First-principles data

AlSb (aluminum antimonide), lanthanum dopant on an aluminum site; r2SCAN+rVV10 with HSE06 band edges (remark: spin-orbit coupling matters here, and is left out; less sure for a partly filled d or f shell; a charge may not be stable); charge-state transition level (1+/0) referenced to the VBM: 0.05 eV; charge-state transition level (1+/0) under the CBM: 1.71 eV
monoclinic hafnia, indium dopant on a hafnium site, μ_tot(q = 0) = 1 μB, μ_tot(q = -1) = 0 μB; HISS (remark: the same atoms are lower as another defect; this method missed its lab check); charge-state transition level (0/1-) referenced to the VBM: 1.06 eV; charge-state transition level (0/1-) under the CBM: 5.52 eV
Si₂N₂O (disilicon dinitride oxide) (Cmc2₁, orthorhombic), zinc dopant on a silicon site, most favourable atomic arrangement for each defect charge; HSE06 hybrid DFT (remark: not checked against measurements); charge-state transition level (0/1-) referenced to the VBM: 1.20 eV; pressure coefficient of the energy separation from the VBM up to the (0/-1) level: 15 meV/GPa; d(E_C − E_T)/dp, 0/-1 level: 42 meV/GPa
Si (silicon), complex of a substitutional gold impurity and interstitial hydrogen, μ_tot(q = -1) = 1 μB, μ_tot(q = -2) = 0 μB; HISS (remark: this method missed its lab check); charge-state transition level (1-/2-) referenced to the VBM: 1.21 eV; charge-state transition level (1-/2-) under the CBM: 0.21 eV
zinc-blende Si₀.₅Ge₀.₅, interstitial carbon, alloy with ordered site occupancies, energetically preferred defect structure taken separately for each charge; HSE06 hybrid DFT (remark: not checked against measurements); charge-state transition level (1+/0) referenced to the VBM: 0.25 eV; pressure coefficient of the energy separation from the VBM up to the (+1/0) level: -10 meV/GPa; d(E_C − E_T)/dp, +1/0 level: -8 meV/GPa
an extra Y atom in hydrogenated amorphous silicon nitride (SiN:H) with 20% H, mean over cells' lowest sites; HSE06 on r2SCAN geometries (remark: not checked against measurements; the glass is a bond-switching model); charge-state transition level (3+/1+) referenced to the VBM: 1.71 eV
β-silicon nitride, cerium dopant on a silicon site; DD-RSH-CAM (remark: less sure for a partly filled d or f shell; not checked against measurements); charge-state transition level (0/1-) referenced to the VBM: 3.78 eV; charge-state transition level (0/1-) under the CBM: 3.10 eV
α-aluminum oxide, carbon dopant on an oxygen site; HSE06 hybrid DFT (remark: the host's gap may be too narrow); charge-state transition level (4+/0) referenced to the VBM: 2.85 eV; charge-state transition level (4+/0) under the CBM: 5.26 eV; charge-state transition level (0/1-) referenced to the VBM: 3.75 eV; charge-state transition level (0/1-) under the CBM: 4.36 eV; charge-state transition level (1-/2-) referenced to the VBM: 5.55 eV; charge-state transition level (1-/2-) under the CBM: 2.56 eV
Mo_i within the layer of freestanding monolayer MoS₂ (2H phase) under a biaxial compressive strain of 2%; r2SCAN+rVV10 with spin–orbit coupling (remark: the same atoms are lower as another defect; such values missed their lab check); charge-state transition level (1+/0) referenced to the VBM: 0.05 eV; charge-state transition level (1+/0) under the CBM: 1.87 eV; absolute (+1/0) transition level (vacuum level = 0): -5.98 eV; charge-state transition level (0/1-) referenced to the VBM: 1.99 eV; charge-state transition level (0/1-) under the CBM: -0.06 eV; absolute (0/-1) transition level (vacuum level = 0): -4.04 eV
Na adatom on free-standing monolayer InSe; dielectric-dependent range-separated hybrid r2SCAN (remark: a shallow level, mostly set by the cell's size; depends on the cell's size; such values missed their lab check); charge-state transition level (1+/0) referenced to the VBM: 2.45 eV; charge-state transition level (1+/0) under the CBM: 0.73 eV; absolute (+1/0) transition level (vacuum level = 0): -4.50 eV
ZnSe (zinc(II) selenide), carbon dopant on a selenium site; G0W0@r2SCAN + r2SCAN relaxation energies (remark: the host's gap may be too narrow; not converged with the cell's size; not checked against measurements); charge-state transition level (1-/2-) referenced to the VBM: 1.36 eV
(Hf_WV_Se) pair in suspended monolayer 2H-WSe₂; HSE06 hybrid DFT (remark: such values missed their lab check); charge-state transition level (1-/2-) referenced to the VBM: 1.57 eV; charge-state transition level (1-/2-) under the CBM: 0.50 eV; absolute (-1/-2) transition level (vacuum level = 0): -3.90 eV
alpha-quartz silicon dioxide, boron dopant on a silicon site, total magnetization (μB): 2 for q = +1, 1 for q = 0, metastable minimum for q = +1; DD-r2SCAN (remark: the same atoms are lower as another defect); charge-state transition level (1+/0) referenced to the VBM: 1.52 eV; charge-state transition level (1+/0) under the CBM: 9.06 eV
cubic boron nitride, sulfur dopant on a nitrogen site; DD-RSH-CAM + a hydrogenic model with r2SCAN's band mass (remark: this method missed its lab check); charge-state transition level (1+/0) referenced to the VBM: 6.43 eV; charge-state transition level (1+/0) under the CBM: 0.11 eV; vs lab value: BN (cubic, F-43m): defect level below the conduction band 0.32 eV (single crystal, for S, donor, activation energy)
Ge adatom on free-standing monolayer GeSe (puckered); r2SCAN+rVV10 with spin–orbit coupling (remark: the same atoms are lower as another defect; such values missed their lab check); charge-state transition level (1+/0) referenced to the VBM: 0.33 eV; charge-state transition level (1+/0) under the CBM: 1.24 eV; absolute (+1/0) transition level (vacuum level = 0): -4.64 eV; charge-state transition level (0/1-) referenced to the VBM: 1.43 eV; charge-state transition level (0/1-) under the CBM: 0.14 eV; absolute (0/-1) transition level (vacuum level = 0): -3.54 eV
Si₂CN₄ (silicon carbodiimide nitride) (Aea2, orthorhombic), interstitial oxygen; DD-RSH-CAM (remark: a lower state may be missing; this method missed its lab check); charge-state transition level (0/2-) referenced to the VBM: 3.95 eV; charge-state transition level (0/2-) under the CBM: 3.52 eV
β-gallium(III) oxide (C2/m, monoclinic), interstitial chromium; DD-RSH-CAM (remark: a lower state may be missing; less sure for a partly filled d or f shell; a charge may not be stable; the host's gap may be too wide; this method missed its lab check); charge-state transition level (2+/1+) referenced to the VBM: 5.17 eV; charge-state transition level (2+/1+) under the CBM: 0.58 eV; charge-state transition level (1+/0) referenced to the VBM: 5.27 eV; charge-state transition level (1+/0) under the CBM: 0.48 eV
additional Li atom in porous low-k organosilicate (SiCOH) containing two CH3 groups for every three Si, mean over the most stable site of each cell; r2SCAN meta-GGA (remark: not checked against measurements; the glass is a bond-switching model); charge-state transition level (1+/0) referenced to the VBM: 5.50 eV
Au on Pt's site beside a vacancy of Se in free-standing monolayer 1T-PtSe2; rev-vdW-DF2 (remark: an unsure charge correction; such values missed their lab check); charge-state transition level (2+/1+) referenced to the VBM: -0.87 eV; charge-state transition level (2+/1+) under the CBM: 2.17 eV; absolute (+2/+1) transition level (vacuum level = 0): -6.73 eV
H_S in free-standing monolayer 1T-SnS₂; HSE06 hybrid DFT (remark: such values missed their lab check); charge-state transition level (1+/0) referenced to the VBM: 1.90 eV; charge-state transition level (1+/0) under the CBM: 0.62 eV; absolute (+1/0) transition level (vacuum level = 0): -5.54 eV; charge-state transition level (0/1-) referenced to the VBM: 2.29 eV; charge-state transition level (0/1-) under the CBM: 0.23 eV; absolute (0/-1) transition level (vacuum level = 0): -5.15 eV
rutile (titania), interstitial boron; r2SCAN with HSE06 band edges + a polaron self-interaction correction (remark: a lower state may be missing; the host's gap is unsure); charge-state transition level (3+/2+) referenced to the VBM: 3.23 eV; charge-state transition level (3+/2+) under the CBM: 0.15 eV
ordered Hf₀.₅Zr₀.₅O₂ (Cmmm, orthorhombic), interstitial tungsten; DD-RSH-CAM (remark: a lower state may be missing; spin-orbit coupling matters here, and is left out; less sure for a partly filled d or f shell; the carriers may be the host's own; a charge may not be stable; this method missed its lab check); charge-state transition level (2-/4-) referenced to the VBM: 5.81 eV; charge-state transition level (2-/4-) under the CBM: 0.64 eV
ordered Ga₀.₁₂₅Al₀.₈₇₅N (Cm, monoclinic), interstitial oxygen, ordered alloy; G0W0@r2SCAN + r2SCAN relaxation energies (remark: a lower state may be missing; the host's gap may be too narrow; not converged with the cell's size; not checked against measurements); charge-state transition level (1+/0) referenced to the VBM: 0.82 eV
F_ad on the Se-terminated surface of free-standing monolayer MoSSe (Janus 2H); r2SCAN+rVV10 with spin–orbit coupling (remark: such values missed their lab check); charge-state transition level (1+/0) referenced to the VBM: 0.01 eV; charge-state transition level (1+/0) under the CBM: 1.59 eV; absolute (+1/0) transition level (vacuum level = 0): -5.81 eV; charge-state transition level (0/1-) referenced to the VBM: 0.58 eV; charge-state transition level (0/1-) under the CBM: 1.02 eV; absolute (0/-1) transition level (vacuum level = 0): -5.24 eV
ordered In₀.₇₅Al₀.₂₅As (P4̄3m, cubic), germanium dopant on an indium site, ordered alloy; HSE06 + a hydrogenic model with r2SCAN's band mass (remark: spin-orbit coupling matters here, and is left out; this method missed its lab check); charge-state transition level (1+/0) referenced to the VBM: 1.04 eV; charge-state transition level (1+/0) under the CBM: 0.00 eV
polar orthorhombic zirconium dioxide, lithium dopant on a zirconium site; r2SCAN with HSE06 band edges (remark: a charge may not be stable; the host's gap may be too narrow; the carriers probably lie mostly on the host's atoms); charge-state transition level (1+/0) referenced to the VBM: 0.95 eV; charge-state transition level (1+/0) under the CBM: 4.54 eV; charge-state transition level (0/1-) referenced to the VBM: 1.12 eV; charge-state transition level (0/1-) under the CBM: 4.38 eV
C (carbon) (Fd3̄m, cubic), substitutional zinc impurity; r2SCAN with HSE06 band edges (remark: an unsure finite-size correction; the host's gap may be too narrow); charge-state transition level (1-/2-) referenced to the VBM: 3.22 eV; charge-state transition level (1-/2-) under the CBM: 2.08 eV
O at an interstitial site in amorphous In-Zn oxide (In:Zn = 1:3 at. ratio), at a site where it rests at charge 0 as a peroxide ion, with O bonded to Zn at 1.94 Å, In at 2.17 Å, and O bonded to Zn at 1.98 Å, In at 2.24 Å, In at 2.63 Å; HSE06 hybrid DFT (remark: a learned potential made the glass; not checked against measurements, and a related check on crystals missed; one site in one model; includes a lasting rearrangement of the glass); charge-state transition level (0/2-) referenced to the VBM: 1.52 eV
interstitial Cu in amorphous Ta₂O₅, mean over the most stable site of each cell; HSE06 on r2SCAN geometries (remark: not checked against measurements; a learned potential made the glass); charge-state transition level (2+/1+) referenced to the VBM: 2.72 eV
ZnO (zinc(II) oxide), manganese dopant on a zinc site, μ_tot(q = +1) = 4 μB, μ_tot(q = 0) = 5 μB; DD-r2SCAN; charge-state transition level (1+/0) referenced to the VBM: 1.36 eV; charge-state transition level (1+/0) under the CBM: 1.99 eV
C on S's site in free-standing monolayer GeS (puckered); HSE06 hybrid DFT (remark: such values missed their lab check); charge-state transition level (0/1-) referenced to the VBM: 1.58 eV; charge-state transition level (0/1-) under the CBM: 0.88 eV; absolute (0/-1) transition level (vacuum level = 0): -4.01 eV; charge-state transition level (1-/2-) referenced to the VBM: 2.51 eV; charge-state transition level (1-/2-) under the CBM: -0.06 eV; absolute (-1/-2) transition level (vacuum level = 0): -3.08 eV
Al7BN8 (Cm), interstitial C, an ordered alloy; DD-RSH-CAM (remark: a lower state may be missing; this method missed its lab check); charge-state transition level (4+/2+) referenced to the VBM: 1.93 eV; charge-state transition level (4+/2+) under the CBM: 3.99 eV; charge-state transition level (2+/0) referenced to the VBM: 3.23 eV; charge-state transition level (2+/0) under the CBM: 2.69 eV